Simulation summary

According to hybrid DFT (HSE06), a pair made of a vacant O site and Zn replacing Sn in rutile tin dioxide (charge +1, spin 1/2, about Cs symmetry, nucleus: Sn with 6 O at 2.06 to 2.08 Å, 4.82 Å from the atom with the most spin, mean of 2 alike) (remark: the isotropic part lacks core polarization) has an isotropic ¹¹⁹Sn hyperfine coupling constant A_iso of 11.9 MHz and an anisotropic ¹¹⁹Sn hyperfine coupling constant b (A∥ = a + 2b) of -0.80 MHz.